Simulation summary

When vacancy-ordered double perovskite Rb2PtCl6 in Fm-3m (+1% biaxial strain in the (001) plane) is calculated with GW (G0W0@HSE06), the computed bandgap energy is 4.82 eV.
We ran PET-OMat-S (machine-learned potential) on NbRu5Si4 in P4/mmm and found that its ΔHf is -0.56 eV/atom.
We ran HSEsol on GaZn2AgO4 in I-42m (under an applied pressure of 8 GPa) and found that its computed bandgap energy is 1.55 eV.
When S in P3221 (under an applied pressure of 1 GPa) is calculated with OFR2, the electron effective mass is 0.74 m_0.
We ran r2SCAN on Sn2IrNiSr in P4/nmm and found that its electronic density of states near the Fermi level (within about 0.2 eV) is 0.581 states/eV per atom.
When Sn2ScNaO6 in R3 is calculated with SevenNet-l3i5+D3(BJ) (machine-learned potential), the softest optical mode frequency at q = 0 (negative if unstable) is 150.8 cm^-1.
When SnLu2O in P4/nmm (under uniaxial strain of +4.5% in the [110] direction) is calculated with SevenNet-l3i5 (machine-learned potential), the E_strained − E_unstrained is 18.99 meV atom⁻¹ and the uniaxial normal stress (compression negative) is 6.542 GPa.
When C4H5BrN2O in P-1 (under biaxial strain of -1% in the (001) plane) is calculated with HSE06+D3, the computed minimum direct band gap is 5.227 eV.